Computed values

Compound, Space group, Case, Functional, Remark, Result
isolated neutral Na–Cs diatomic system, -, lowest-lying electronic state obtained, scalar-relativistic r2SCAN, -, ΔE from the lowest to the next-lowest electronic configuration found at R = 2.8 Å 0.75 eV; ΔE from the lowest to the next-lowest electronic configuration found at R = 3 Å 0.78 eV; ΔE from the lowest to the next-lowest electronic configuration found at R = 3.25 Å 0.75 eV
Ga2O3 in the amorphous state, -, "O atom (of a hydroxyl; neighbours Ga at 1.88 Å (which has 4 O), Ga at 2.08 Å (5 O); H at 0.977 Å; 0.98 Å from the defect) at interstitial H (charge +1; as a hydroxyl; nearest metals Ga at 2.4 Å, Ga at 2.5 Å, Ga at 2.5 Å, Ga at 2.7 Å and Ga at 2.8 Å)", HSE06 ΔSCF on r2SCAN geometries, "a learned potential made the glass; without the cell's charged background, about 0.2 eV higher per unit of positive charge", ΔBE(O 1s) relative to the O mean in the defect-free film 0.89 eV
one added water molecule (whole or as two hydroxyls) in amorphous In2O3, -, "at a site beside a void where it rests at charge 0 as two hydroxyls, with O bonded to In at 2.20 Å, In at 2.23 Å, and O bonded to In at 2.20 Å, In at 2.35 Å, In at 2.42 Å", r2SCAN, "a learned potential made the glass; not checked against measurements, and a related check on crystals missed; one site in one model", relative energy of the two-OH form (intact molecule taken as zero) -0.69 eV
bare Pt(111), -, "full inhibitor layer of acetylacetone (enol) (bound by Hacac → C5H7O2* + ½ H2), 1.67 nm² cell, 2.4 molecules per nm²", optB88-vdW//r2SCAN+rVV10, r2SCAN+rVV10 missed its lab check on layers' densities and losses; the first product reacted further, "mean reaction energy, ΔE_rxn, per molecule -0.99 eV; re-adsorption reaction energy of the least strongly bound molecule -0.80 eV"
amorphous InGaZnO_x (In/Ga/Zn molar ratio 4/1/1), -, "In atom (neighbours O at 2.07, 2.11, 2.13, 2.19 and 2.27 Å; nearest metal In at 3.13 Å; 3.12 Å from the defect) at interstitial H (charge +1; as a hydroxyl; nearest metals In at 2.7 Å, In at 2.8 Å, In at 2.9 Å, In at 3.0 Å and In at 3.1 Å)", HSE06 on r2SCAN geometries, "such values missed their lab check, which had only other elements; a learned potential made the glass; includes a lasting rearrangement of the glass", ¹¹⁵In quadrupolar coupling constant C_Q 311 MHz; asymmetry η_Q of the quadrupole coupling tensor 0.66
"a-InGaZnO4 (low density, 4.75 g/cc)", -, "In atom (with a share of the trapped electrons; neighbours O at 2.17 and 2.22 Å; nearest metal Zn at 3.21 Å; 3.54 Å from the defect) at interstitial H (charge -1; as a hydroxyl; nearest metals Ga at 2.4 Å, Ga at 2.5 Å, Zn at 2.5 Å, Zn at 3.2 Å and In at 3.4 Å)", LAK ΔSCF on r2SCAN geometries, "not checked against measurements; a learned potential made the glass; metals trap two of the electrons, and in HSE06 such forms are almost never as stable as charge +1; includes a lasting rearrangement of the glass; without the cell's charged background, about 0.2 eV higher per unit of positive charge", ΔBE(In 3d) relative to the In mean in the defect-free film -0.50 eV
NbSiAs, P4/nmm, structure optimized with r2SCAN, r2SCAN, -, ⟨v_F⟩ 4.59 ×10⁵ m/s
substitutional F at the O site in a-InGaZnO with In:Ga:Zn = 2:1:1, -, "site-averaged, Fermi level at the conduction band minimum (n-type limit), ½F2 and ½O2 references", HSE06, "a learned potential made the glass; not checked against measurements; the sites that gave a value needn't be typical; some sites trap no further electrons; some of its traps are shallow in r2SCAN, and may ionise in a larger cell", energy of formation for charge state -1 0.75 eV
Sm-doped tetragonal (P42/nmc) ZrO2 with Sm on 6.25% of cation sites and compensating vacancies on 1.56% of O sites, -, "stress-free, Zr30Sm2O63 SQS supercell, one configuration", HSE06 on r2SCAN+rVV10 geometries, not checked against measurements; 4f levels left out, theoretical energy gap (counting any defect levels) 5.7 eV
PZT 50/50, R3m, Mo interstitial defect (Mo_i), HSE06, this charge state isn't settled, "r_min(Mo–O), charge state q = +6 1.83 Å; r_min(Mo–O), charge state q = +4 1.95 Å; r_min(Mo–O), charge state q = +3 2.04 Å; r_min(Mo–O), charge state q = +2 2.07 Å; r_min(Mo–O), charge state q = +1 2.11 Å; r_min(Mo–O), charge state q = 0 2.15 Å"
reaction Sc(N(CH3)2)* + H* → Sc* + HN(CH3)2* on Al/Sc-terminated Al3Sc(111), -, -, harmonic transition-state theory on RPBE//rev-vdW-DF2, "the saddle is only one stage's, and another may be higher; DFT didn't follow the whole path", "200 °C forward rate constant per site at unit coverages, log10(k/s⁻¹) 3.3; 300 °C forward rate constant per site at unit coverages, log10(k/s⁻¹) 5.3; 400 °C forward rate constant per site at unit coverages, log10(k/s⁻¹) 6.6; log10 of the site-normalized backward rate constant in s⁻¹ at unit coverages, 300 °C 12.8"
homolytic cleavage of the Sb–H bond in gaseous SbH, -, -, B2GP-PLYP-D3(BJ)//ωB97X-D3(BJ), not checked against measurements, dissociation energy at 0 K 2.41 eV
normal O site near the interface of an amorphous Al2O3 film on amorphous In3GaZn2O8, -, "1.4 Å into the amorphous In3GaZn2O8 from interface 2, total charge +1, reaction: O-H → H on another O, sought towards the channel's middle", HSE06 + transition-state theory with a kT/h prefactor, one path at one site in one model; an end point may not be fully relaxed; may include a change elsewhere in the stack; not checked against measurements, base-10 logarithm of the reverse rate constant (s⁻¹) including zero-point energy at 125 °C 5.0; base-10 logarithm of the reverse rate constant (s⁻¹) including zero-point energy at 400 °C 8.5
wurtzite-structure AlN with 33.3% of its cation sites occupied by Y, -, "stress-free, Al32Y16N48 SQS supercell, one configuration", PBEsol, -, "longitudinal bulk acoustic wave velocity along the c axis, open circuit 7.77 km s⁻¹"
wurtzite-structure AlN with 8.33% of its cation sites occupied by B, -, "(0001) film, -2% biaxial strain, one Al44B4N48 SQS", LDA, the same calculation in r2SCAN+rVV10 missed its lab check, ion-clamped dielectric constant perpendicular to c 4.48; ε_∞ parallel to c 4.75
rhodium metal, Fm-3m, "N interstitial defect (N_i), P_N2 = 1 bar, solid solution only, compounds not considered", RPBE on rescaled r2SCAN geometries, the same calculation in r2SCAN missed its lab check on heats of solution, base-10 logarithm of the solid solubility of nitrogen at 100 °C in atoms per matrix atom -30.6; base-10 logarithm of the solid solubility of nitrogen at 400 °C in atoms per matrix atom -18.9; base-10 logarithm of the solid solubility of nitrogen at 800 °C in atoms per matrix atom -13.4
tantalum, Im-3m, "stretched along [111] with all other stress components relaxed to a constant 2 GPa hydrostatic tension, stress and strain in excess of their hydrostatic values", r2SCAN, the structure may change to another form before the highest stress; past the first instability in r2SCAN, spacing of the Ta-Ta neighbours stretched most by the load at 35% strain in tension 3.875 Å; spacing of the Ta-Ta neighbours stretched most by the load at 37.5% strain in tension 3.946 Å; spacing of the Ta-Ta neighbours stretched most by the load at 40% strain in tension 4.018 Å; spacing of the Ta-Ta neighbours stretched most by the load at 42.5% strain in tension 4.090 Å
palladium silicide, P-62m, "Si-on-Pd antisite (SiPd), site symmetry m2m, multiplicity 3, lowest of such forms found", r2SCAN + dilute-defect thermodynamics, "not checked against measurements; the crystal distorts easily, so it may depend on the cell", effective formation energy at 300 °C in the stoichiometric crystal 2.02 eV; Arrhenius formation energy at 300 °C in Pd-rich material (0.2 at.% excess Pd) 3.58 eV; Arrhenius formation energy at 300 °C in Si-rich material (0.2 at.% excess Si) 1.09 eV
one As atom filling a single Si vacancy 5.0 Å beneath the Si/Ti-terminated (210) facet of TiSi, -, axes b < c < a, rev-vdW-DF2, this method missed its lab check on pure metals, "substitutional incorporation energy (As source: gaseous AsH3 minus 3/2 H2, Si sink: crystalline Si) -0.58 eV"
molybdenum disilicide, I4/mmm, "unsupported 1.17-nm-thick nanosheet with (001) faces, made, 9 atomic planes, Si termination top and bottom, bulk-truncated d_12(Si–Mo) = 1.29 Å, 300 K, I ∥ [110]", r2SCAN, not checked against measurements, ballistic-limit G/W 3.45 G₀/nm; ballistic conductance per unit cross-sectional area 0.228 ×10¹⁵ S/m²; Sharvin conductance per unit area relative to the bulk value 2.03; electrical conductivity normalized to the bulk value for the same constant relaxation time 1.86
reaction SiH2Cl2* → SiH2Cl* + Cl* on Si-terminated C54-TiSi2(111) precovered with 10.3 Cl per nm², -, supercell area of 1.36 nm², RPBE//rev-vdW-DF2, not checked against measurements; the surface itself rearranges; the layer rearranges into a lower form than its reference; an adsorbed state may be short-lived; the layer has a lower arrangement that the search missed; may include a further rebuilding of the surface, ΔE_rxn (species adsorbed separately) 1.32 eV
"Al(OEt)3 adsorbed on hydroxylated α-Al2O3(0001), with 15.3 bridging OH per nm²", -, "not dissociated, surface concentration 0.73E14 cm-2", r2SCAN+rVV10, "not checked against measurements; counts from the monomer, though the vapour can be largely dimers", ΔE_ads (negative means binding) -2.91 eV
dissociation of adsorbed SiHCl into adsorbed SiH and Cl on Ir(111), -, -, RPBE//rev-vdW-DF2, -, E_a from the adsorbed reactant 0.19 eV
cubic Laves phase Pt2Ca, -, structure optimized with r2SCAN, LAK, -, ρ₀λ figure of merit in the constant-mean-free-path approximation 11.1 ×10⁻¹⁶ Ω m²
4H-silicon carbide, -, "vacancy-Ti pair (VC–TiSi), 4H polytype, charge -1, spin 1/2, on the hexagonal site of C and the quasi-cubic site of Si, about Cs symmetry, nucleus: Si with 3 C at 1.90 to 1.91 Å and 1 Ti at 2.63 Å, 2.63 Å from the atom with the most spin", HSE06, the isotropic part lacks core polarization, weakest principal silicon-29 hyperfine coupling 32.8 MHz; intermediate-magnitude principal value of the ²⁹Si hyperfine tensor 33.2 MHz; ²⁹Si principal hyperfine coupling constant of largest magnitude 38.4 MHz
amorphous TiN with one added In atom, -, "inserted into the largest voids, then relaxed, average over sites", r2SCAN, this method missed its lab check; a learned potential made the glass; other atoms move most in some hops; the glass settled further at some sites; single hops understate the barrier to diffusion, "smallest single-jump activation barrier 2.83 eV; solution energy at the saddle point of the lowest-barrier hop, relative to bulk In 4.13 eV"
isolated neutral Ga–W diatomic system, -, lowest-lying electronic state obtained, scalar-relativistic r2SCAN, -, ΔE from the lowest to the next-lowest electronic configuration found at R = 1.6 Å 0.61 eV; ΔE from the lowest to the next-lowest electronic configuration found at R = 1.8 Å 0.14 eV; ΔE from the lowest to the next-lowest electronic configuration found at R = 2 Å 0.46 eV; ΔE from the lowest to the next-lowest electronic configuration found at R = 2.2 Å 0.03 eV; ΔE from the lowest to the next-lowest electronic configuration found at R = 2.4 Å 0.35 eV
Bi3Sr, Pm-3m, structure optimized with r2SCAN, LAK + Boltzmann transport with a constant relaxation time, "the same calculation in r2SCAN missed its lab check on Hall coefficients for a constant mean free path; without dispersion, so weakly bound layers or chains may lie too far apart", ordinary Hall coefficient R_0 in the weak-field limit at 295 K (negative for electron-like carriers) 1.04 ×10⁻¹⁰ m³/C
amorphous Si40O40N18C10H14 cell representing SiOCN with 11 at.% H, -, "reaction Si-C + HF → Si-F + H-C of one molecule with one Si-C bond, lowest located in a site search for this bond type", r2SCAN+rVV10, "barely checked against measurements; the glass is a bond-switching model; probably about 0.2 eV too low, to judge by coupled cluster on molecules", barrier height ΔE‡ relative to the infinitely separated molecule and glass 0.51 eV
the gas-phase reaction TeH(nPr) → TeH2 + propene, -, -, ωB97M(2)//PBE0-D3(BJ), not checked against measurements, ΔH‡_298K for a single step 229.0 kJ/mol
amorphous InGaZnO_x (In/Ga/Zn molar ratio 3/1/1), -, "In atom (bonded to 6 O; 3.66 Å from the defect) at an O vacancy holding two H (charge 0; as two H on metals; the missing O was bonded to 3 In and 1 Ga; nearest metals Ga at 1.8 Å, In at 2.3 Å, In at 2.7 Å, In at 2.7 Å and In at 3.4 Å)", r2SCAN, "such values missed their lab check, which had only other elements; a learned potential made the glass", ¹¹⁵In quadrupolar coupling constant C_Q -142 MHz; asymmetry η_Q of the quadrupole coupling tensor 0.69
rhodium aluminide, Pm-3m, "randomly distributed substitutional Cl on Rh sites, 6.1 defects per 100 lattice sites, i.e. 12% of the Rh sublattice", PBEsol, many defects may have changed form on relaxing, shortest Cl–Cl distance 2.70 Å; shortest Cl–Rh distance 2.38 Å; shortest Cl–Al distance 2.20 Å; shortest Rh–Rh distance 2.84 Å; shortest Rh–Al distance 2.37 Å; shortest Al–Al distance 2.57 Å